Calculated properties

With DFT-PBEsol, we obtain for YPtAs (P63mc) a lowest q = 0 optical phonon frequency ν_opt (minus sign if imaginary) of 68.02 cm^-1.
With DFT (LDA), we obtain for YHg2 (P6/mmm) a lowest q = 0 optical phonon frequency ν_opt (minus sign if imaginary) of 36.75 cm^-1.
Calculations on Zr2CO (P4/mmm) with RPA@r2SCAN (remark: doubtful: the cell and its end members may not have kept one structure) yield an E_mix (ref. ZrC and ZrO, both Fm-3m) of -149.4 meV per atom.
Calculations on Mg2La2Pd (I4/mmm) (at the lattice parameters of Mg2Sc2Pd) with DFT-r2SCAN yield a calculated VBM–CBM gap of 0.00 eV.